Ta$_{2}$NbWC$_{2}$ (P3m1), (11$\bar{2}$0) facet, 6.2 Å film by vdW-DF3-opt2 → DOS within ~0.2 eV of E$_{F}$ 0.797 states/eV per atom
SrPd$_{2}$As$_{3}$P (Imm2) by DFT-PBEsol → DOS within ~0.4 eV of E$_{F}$ 0.321 states/eV per atom, Hill shear modulus 18.30 GPa, Hill Young's modulus E$_{H}$ 51.17 GPa, Γ-point frequency of the computational cell's topmost phonon branch 394.0 cm^-1, ν$_{VRH}$ 0.398, longitudinal sound velocity v$_{l}$ (polycrystalline) 4.219 km/s